Computed values

Calculations on O12SiTi5 (#1) with DFT-PBEsol yield an alloy formation enthalpy from the C2/c parent compounds SiO2 and TiO2 of 3.250 meV atom⁻¹.